[r2SCAN] Rh in Fm-3m, Al_Rh-N_i pair, 108-site cell, d_pair = 3.38 Å, 3 host neighbors in common, CN(N–Rh) = 6: shortest N-Rh distance = 1.99 Å